When Si: the Si(001) surface with 1 Ge and 3 O added, and 1 Si removed, structure 2daaf0 is calculated with PBEsol, the energy relative to the starting structure is -0.86 eV.